Computed values

The reaction SiHCl3(g) → SiCl3* + H* (dissociative adsorption) at the two atoms of the upper terrace's last dimer (bare Si and bare Si) on otherwise H-covered Si(001)-2×1 with rebonded SB steps (4.73 nm² cell) was studied in transition-state theory on HSE06-D3(BJ)//r2SCAN+rVV10 with a ωB97M-V cluster correction (remark: r2SCAN+rVV10 missed its lab check on barriers), where its log10 of the rate of crossing the barrier in s⁻¹ (from the gas at 1 Torr, per free site, 400 °C) equals 0.7, its log10 of the rate of crossing the barrier in s⁻¹ (from the gas at 1 Torr, per free site, 600 °C) equals 0.8, its log10 of the rate of crossing the barrier in s⁻¹ (from the gas at 1 Torr, per free site, 800 °C) equals 1.0 and its log10 of the rate of crossing the barrier in s⁻¹ (from the gas at 1 Torr, per free site, 1000 °C) equals 1.1.
Within transition-state theory on ωB97M-V//r2SCAN+rVV10, the etch step (*O)3SiF + H2O(g) → (*O)2SiF(OH) + *OH (H2O breaking the Si-O back bond) on amorphous SiO2 with 4.1 OH per nm² (at a site where one Si atom starts bonded to F at 1.58, O at 1.60, O at 1.61, O at 1.64 Å, 1.45 nm² cell) (remark: r2SCAN+rVV10 missed its lab check on barriers; a higher saddle may lie on the way; one patch of a glass that a learned potential made; one site of one small amorphous model; the reference surface relaxed to a lower form; the surface is metastable, as it has a lower form) is found to have a log10 of the rate of crossing the barrier in s⁻¹ (from the gas at 1 Torr, per free site, 25 °C) of -11.7, a log10 of the rate of crossing the barrier in s⁻¹ (from the gas at 1 Torr, per free site, 250 °C) of -6.1, a log10 of the rate of crossing the barrier in s⁻¹ (from the gas at 1 Torr, per free site, 600 °C) of -3.1, a log10 of the rate constant of crossing the barrier in s⁻¹ (from the adsorbed state, 25 °C) of -10.4, a log10 of the rate constant of crossing the barrier in s⁻¹ (from the adsorbed state, 250 °C) of -0.8 and a log10 of the rate constant of crossing the barrier in s⁻¹ (from the adsorbed state, 600 °C) of 4.2.